DFT results

We ran DFT (PBEsol) on trigonal MgCd3Te4 [P3m1, #156] and found that its atomic volume is 34.0 Å^3/atom.

When tetragonal TiPdCuAu [I-4m2, #119] is calculated with DFT (PBEsol), the atomic volume is 14.5 Å^3/atom.